ethanethiol on the clean Co(0001) surface, 1.19 intact molecules per nm²
functional: rev-vdW-DF2
remark: at best metastable, as a reacted form is lower in r2SCAN+rVV10
shortest S-Co bond length between adsorbate and surface: 2.19 angstrom

SOCl2 adsorbed on bare CoSi2(111), ending in a Si-Co-Si trilayer, coverage 0.91 per nm², intact
functional: rev-vdW-DF2
remark: at best metastable, as a reacted form is lower in r2SCAN+rVV10
shortest S-Co bond length between adsorbate and surface: 2.10 angstrom